Calculated properties

r2SCAN predicts that NaW3O9 (space group P-3m1) has a root-mean-square Fermi velocity of 7.98 10⁵ m/s.
r2SCAN predicts that Pd2Be11 (space group R3m) has a root-mean-square Fermi velocity of 5.94 10⁵ m/s.